Calculated properties

Task: estimate the DFT-HSE06 result for RbKTa2O6 (P4/mmm).
Answer: calculated least direct gap 3.97 eV

Task: estimate the DFT-HSE06 result for RbCa(N3)2Br (Cmmm).
Answer: calculated least direct gap 5.06 eV

Q: What does DFT-HSE06 give for trigonal Al2Si2O7 (P-31m)?
A: The calculated least direct gap is 7.79 eV, the density is 3.01 g/cm³ and the energy above competing phases is 25 meV/atom.
Experiment gives Al2Si2O7 (metakaolinite) a density of 2.6 g/cm³ (298 K).

Task: estimate the DFT-HSE06 result for monoclinic NO3Br (bromine mononitrate) (P2_1/m).
Answer: calculated least direct gap 4.16 eV

Task: estimate the optB86b-vdW result for orthorhombic PdPS (palladium phosphide sulfide) (Pbcn).
Answer: calculated least direct gap 0.98 eV
Measurements on it find a band gap of 1.4 eV (single crystal, 300 to 450 K, thermal gap, twice the activation energy, resistivity vs temperature).

Q: What does DFT-HSE06 give for hexagonal NaCaSb (P-62m)?
A: The calculated least direct gap is 1.51 eV and the calculated band gap with spin-orbit coupling is 1.38 eV.

Q: What does DFT-r2SCAN give for LiSb(CO3)2 (R-3)?
A: The calculated least direct gap is 3.76 eV.

Task: estimate the DFT-HSE06 result for DyHS (P-6m2) (remark: 4f levels left out).
Answer: calculated least direct gap 3.08 eV

Q: What does DFT-HSE06 give for TaCN3 (R-3c)?
A: The calculated least direct gap is 1.43 eV, the density is 8.14 g/cm³ and the energy above competing phases is 294 meV/atom.

Task: estimate the DFT-HSE06 result for rhombohedral BaCaO2 (R-3m).
Answer: calculated least direct gap 3.96 eV

Task: estimate the DFT-HSE06 result for monoclinic NbNBr2 (P2_1/m).
Answer: calculated least direct gap 2.27 eV

Task: estimate the DFT-HSE06 result for orthorhombic Be(OH)F (P2_12_12_1).
Answer: calculated least direct gap 8.27 eV